Calculated properties

Compound	Space group	Method	Remark	Formation energy per atom [eV/atom]	expt.
trigonal IrLiCs2Br6	P-3m1	rev-vdW-DF2	-	-1.44	-
monoclinic VRbBr6	C2/m	r2SCAN	-	-1.19	-
monoclinic ordered MoGe0.5Si1.5	Cm	HSE06	doubtful: it includes the strain energy of another functional's geometry	-0.44	-
tetragonal InZn2LaMg	I-4m2	WC	-	-0.37	-
NaAlS2	P-3m1	WC	-	-1.38	-
tetragonal Pd6MoMg	P4/mmm	HSE06	-	-0.38	-
Ta2MoWS8	P1	rVV10	-	-1.04	-
Sc2C3N6	C2/m	PBEsol	-	-0.75	-
tetragonal Pd2SrP4	I4/mmm	mBEEF	doubtful: it includes the strain energy of another functional's geometry	-0.68	-
tetragonal AlCu3	I4/mmm	revTPSS	-	-0.19	AlCu3 (phase not stated): formation enthalpy = -16.8 kcal/mol, or -0.182 eV/atom (298 K)
rhombohedral Hg4BeSSe4	R3m	PET-OMat-S (machine-learned potential)	-	-0.22	-
trigonal ordered In0.5Ga0.5Sb	P3m1	PBEsol	-	-0.07	-
orthorhombic In3CuRh2	Cmmm	HSE06	-	-0.44	-
rhombohedral LaBaNO	R3m	SCAN+rVV10	-	-2.23	-
AgAlSe2	P-4m2	HSE06	-	-0.74	-
monoclinic ScIn2YN4	Pm	HSE06	-	-0.81	-
monoclinic GaAlIn2NAs3	Cm	HSE06	-	-0.32	-
monoclinic MoSeTe	Pm	LAK	doubtful: it includes the strain energy of another functional's geometry	-0.41	-
ZrSn3Te8	R-3m	rVV10	-	-0.24	-
V3MoSi2	Cmmm	PBEsol	-	-0.38	-
tetragonal SnTl2ZnAs4	I-42m	vdW-DF3-opt1	-	0.00	-
orthorhombic Ag2AcBS4	I222	PBEsol	-	-0.91	-
orthorhombic PdPtTa2	Cmmm	PBEsol	-	-0.50	-
orthorhombic Co4VTiTa6	Amm2	PET-OMat-S (machine-learned potential)	-	-0.21	-